Simulation summary

| Compound | Symmetry | System | Method | Remark | Result | experiment |
|---|---|---|---|---|---|---|
| tetragonal PdAu<sub>4</sub>Ag<sub>3</sub> (100) surface | I4/mmm | film thickness 8.1 Å | PET-OMat-S (machine-learned potential) | - | surface energy 0.93 J/m2 | - |
| tetragonal Li<sub>2</sub>TlAsS<sub>4</sub> (100) surface | I-42m | film thickness 6.6 Å | r²SCAN+SOC | - | electron affinity 3.91 eV | - |
| tetragonal TiRu<sub>3</sub>RhAl<sub>3</sub> | P4mm | - | SevenNet-0 (machine-learned potential) | - | shear modulus (Hill average) 64.01 GPa; Young's modulus (Hill average) 174.1 GPa; elastic constant C11 284.8 GPa; elastic constant C12 166.6 GPa; elastic constant C13 165.5 GPa; elastic constant C33 297.7 GPa | - |
| trigonal Cs<sub>2</sub>SiH<sub>6</sub> (11-20) surface | P-3m1 | film thickness 5.7 Å | DFT-HSE06 | - | calculated band gap 2.50 eV | - |
| triclinic Zr<sub>2</sub>TaSe<sub>6</sub> | P-1 | Sb dopant on a Se site (next to 2 Ta and 1 Zr), 1/24 substitution | SOGGA11 | - | density of states within about 0.4 eV of the Fermi level 0.312 states/eV per atom | - |
| NbRh | - | (001)-oriented slab, thickness of about 11 Å, with substitution of the outermost Nb by Ta | DFT-HSE06 | - | work function 4.52 eV | - |
| ZnTe | - | Ge dopant on a Te site, 1/16 substitution | DFT-PBEsol | doubtful: the moment doesn't fit the electron count, so bands are partly filled on this k-mesh | calculated widest gap near the Fermi level 1.010 eV; calculated gap between filled and empty levels 0.000 eV | undoped ZnTe (F-43m): band gap 2.26 eV (bulk) |
| hexagonal Ti<sub>5</sub>Ge<sub>3</sub> | P6<sub>3</sub>/mcm | Ni dopant on a Ge site, 1/12 substitution | DFT-HSE06 | - | density of states within about 0.4 eV of the Fermi level 0.460 states/eV per atom | - |